Calculated properties

K₂NiMo₂O₈ (Cmce, no. 64) by r²SCAN+U -> mean atoms-in-molecules (AIM) charge on K 0.89 e, mean atoms-in-molecules (AIM) charge on Ni 1.43 e, mean atoms-in-molecules (AIM) charge on Mo 2.74 e, mean atoms-in-molecules (AIM) charge on O -1.09 e
ThTeS (Pnma, no. 62) by r²SCAN+rVV10 -> mean atoms-in-molecules (AIM) charge on Th 2.21 e, mean atoms-in-molecules (AIM) charge on Te -0.99 e, mean atoms-in-molecules (AIM) charge on S -1.22 e
Fe₁₉GaN₅ (P4/m, no. 83) by r2SCAN -> mean atoms-in-molecules (AIM) charge on Fe 0.41 e, mean atoms-in-molecules (AIM) charge on Ga -0.06 e, mean atoms-in-molecules (AIM) charge on N -1.55 e
CsFeBP₂O₈(OH) (P2₁/c, no. 14) by r²SCAN+U -> mean atoms-in-molecules (AIM) charge on Cs 0.92 e, mean atoms-in-molecules (AIM) charge on Fe 2.07 e, mean atoms-in-molecules (AIM) charge on H 0.59 e, mean atoms-in-molecules (AIM) charge on B 2.45 e, mean atoms-in-molecules (AIM) charge on P 3.89 e, mean atoms-in-molecules (AIM) charge on O -1.54 e
Hf₄Zn₂CN (P3̄m1, no. 164) by r2SCAN -> mean atoms-in-molecules (AIM) charge on Hf 1.60 e, mean atoms-in-molecules (AIM) charge on Zn -1.07 e, mean atoms-in-molecules (AIM) charge on C -2.25 e, mean atoms-in-molecules (AIM) charge on N -2.02 e
Hf₂TiNi₃PdAs₄ (Pm, no. 6) by r2SCAN -> mean atoms-in-molecules (AIM) charge on Hf 1.68 e, mean atoms-in-molecules (AIM) charge on Ti 1.47 e, mean atoms-in-molecules (AIM) charge on Ni -0.18 e, mean atoms-in-molecules (AIM) charge on Pd -0.60 e, mean atoms-in-molecules (AIM) charge on As -0.92 e
CrPd2Cu2 (C2/m) by r2SCAN -> mean atoms-in-molecules (AIM) charge on Cr 0.92 e, mean atoms-in-molecules (AIM) charge on Pd -0.49 e, mean atoms-in-molecules (AIM) charge on Cu 0.03 e
SrPtZn₂Sn (Imm2, no. 44) by r2SCAN -> mean atoms-in-molecules (AIM) charge on Sr 1.42 e, mean atoms-in-molecules (AIM) charge on Pt -1.39 e, mean atoms-in-molecules (AIM) charge on Zn -0.03 e, mean atoms-in-molecules (AIM) charge on Sn 0.03 e
Ru3Rh2Pt (C2/m) by r2SCAN -> mean atoms-in-molecules (AIM) charge on Ru 0.14 e, mean atoms-in-molecules (AIM) charge on Rh -0.01 e, mean atoms-in-molecules (AIM) charge on Pt -0.40 e
Y₆RhBr₁₀ (P1̄, no. 2) by r²SCAN+rVV10 -> mean atoms-in-molecules (AIM) charge on Y 1.79 e, mean atoms-in-molecules (AIM) charge on Rh -3.07 e, mean atoms-in-molecules (AIM) charge on Br -0.77 e
Ba₂Au₆GaSi₂ (R3̄m, no. 166) by r2SCAN -> mean atoms-in-molecules (AIM) charge on Ba 1.44 e, mean atoms-in-molecules (AIM) charge on Au -0.87 e, mean atoms-in-molecules (AIM) charge on Ga 0.69 e, mean atoms-in-molecules (AIM) charge on Si 0.83 e
BaPdPt2Si2 (P-3m1) by r2SCAN -> mean atoms-in-molecules (AIM) charge on Ba 1.32 e, mean atoms-in-molecules (AIM) charge on Pd -0.14 e, mean atoms-in-molecules (AIM) charge on Pt -1.48 e, mean atoms-in-molecules (AIM) charge on Si 0.89 e